DFT results

Compound	Space group	Case	Method	Result
niobium gallium carbide MAX phase	-	[11-20] axis strained uniaxially by +0.8%	hybrid DFT (HSE06)	density of electronic states g(E) within roughly 0.2 eV on either side of the Fermi level 0.347 states/eV per atom; strain energy E_s 0.916 meV/atom; σ_uniaxial (tensile > 0) 2.037 GPa
BiLa5Se4	I4/m	-	DFT (PBEsol)	density of electronic states g(E) within roughly 0.2 eV on either side of the Fermi level 0.545 states/eV per atom